Calculated properties

Task: estimate the r2SCAN result for Ti2Pt2Cu2ZnAl (P-4m2).
Answer: 450 nm reflectance 40 %, 550 nm reflectance 48 %, 633 nm reflectance 55 % and 650 nm reflectance 55 %